tetragonal MgZn<sub>2</sub>S<sub>3</sub> [I-4m2], cell parameters taken from CdZn<sub>2</sub>S<sub>3</sub>; GLLB-SC; hole effective mass m<sub>h</sub>* harmonically averaged over directions 0.543 mₑ